formula  system  theory  remark  free-surface segregation energy from a substitutional site in bulk Rh (negative if bound) (solute at its most stable site on either fracture surface) [eV]
S at the Σ5 (001) twist grain boundary in fcc Rh  0.72 nm² per solute atom  r2SCAN meta-GGA  not checked against measurements  -4.10